First-principles data

r²SCAN+rVV10 gives Ba7Bi8O24 (R32) a volume of 16.4 Å³ per atom.
r²SCAN gives VMo7 (P4/mmm) a magnetic moment of 0.00 μB per atom.